With r²SCAN, we obtain for orthorhombic Rb2O7Cl [Imm2, no. 44] a mean atomic volume of 16.7 Å³ per atom.
Calculations on orthorhombic InTlTeSe [Ima2, no. 46] with rev-vdW-DF2 yield a net spin moment of 0.00 Bohr magnetons per atom.
With r²SCAN, we obtain for monoclinic MnCs2I4 [P2_1/m, no. 11] a mean atomic volume of 49.2 Å³ per atom.
With r²SCAN+rVV10, we obtain for Tl2Pt3SeS3 [P-1] a crystal density of 9.92 g/cm³, an energy above the convex hull of competing phases of 49 meV atom⁻¹ and a cohesive energy per atom of 4.34 eV atom⁻¹.
With r²SCAN+U, we obtain for Rb2HgNiF6 [Fm-3m] a net spin moment of 0.00 Bohr magnetons per atom.
With GGA-PBE, we obtain for orthorhombic Cu5Ti4B6 [Cmmm, no. 65] a net spin moment of 0.00 Bohr magnetons per atom.
With vdW-DF3-opt2, we obtain for hexagonal BaPtO3 (barium platinate) [P6_3/mmc, no. 194] a net spin moment of 0.00 Bohr magnetons per atom.
With HSE, we obtain for hexagonal SnCaSr [P-62m, no. 189] a calculated Eg (direct) of 0.31 eV.
With GGA-PBE, we obtain for orthorhombic TlCs2I3 [Cmc2_1, no. 36] a mean atomic volume of 68.8 Å³ per atom.
Calculations on trigonal Ba2H3Cl [P-3m1, no. 164] with r²SCAN+rVV10 yield a net spin moment of 0.00 Bohr magnetons per atom.
Calculations on orthorhombic TiFeBa2O6 [Pmmm, no. 47] with r²SCAN+U yield a formation enthalpy of -2.77 eV atom⁻¹.
With r²SCAN, harmonic, we obtain for monoclinic Li2P2S6 [C2/m, no. 12] (element: Li) a softest optical mode frequency at the Γ point (r2SCAN, negative for an unstable mode) of 30 cm⁻¹, a highest optical phonon frequency at the Gamma point calculated with r2SCAN without LO/TO splitting of 643 cm⁻¹, a lowest cell-doubling phonon frequency (r2SCAN, negative if imaginary) of -15 cm⁻¹ and an upper limit of the r2SCAN phonon spectrum of 671 cm⁻¹.
Calculations on trigonal ZnBeLi5Ge2 [P3m1, no. 156] with r²SCAN yield a calculated energy gap of 0.00 eV.
With r²SCAN, we obtain for cubic NiThP [P2_13, no. 198] a calculated energy gap of 0.00 eV.
Calculations on WB12 [Fm-3m] with GGA-PBE yield a mean atomic volume of 7.6 Å³ per atom.
With r²SCAN+rVV10, we obtain for tetragonal AuKI3 [I4/mmm, no. 139] a net spin moment of 0.00 Bohr magnetons per atom.